First-principles data

r2SCAN meta-GGA gives HfMoGe (Pnma) (+1.5% biaxial strain in the (100) plane) a density of states within about 0.4 eV of the Fermi level of 0.426 states/eV per atom, an energy relative to the unstrained cell of 7.322 meV/atom and a mean in-plane stress, positive in tension of 4.532 GPa.
HSE06 hybrid DFT gives Ca2Ag5AuGa4 (Immm) a density of states within about 0.4 eV of the Fermi level of 0.302 states/eV per atom, a highest zone-centre vibration of the computed cell of 223.4 cm⁻¹ and an energy of mixing from CaAg3Ga2 and CaAu3Ga2 in the Cmmm structure of -2.600 meV/atom.